PBEsol run on Pd6 Y1 Zn1 (P4/mmm) finished: near-Fermi-level density of states (DOS, window half-width ≈ 0.2 eV) = 0.961 states/eV per atom, modulus of rigidity (Hill average) = 48.62 GPa, Hill-averaged Young's modulus = 132.5 GPa, C11 = 195.0 GPa, C12 = 136.5 GPa, C13 = 147.9 GPa
vdW-DF3-opt1 run on ordered Hg₀.₄Zn₀.₆S₀.₆Te₀.₄ (R3m) finished: heat of formation = -0.4 eV atom⁻¹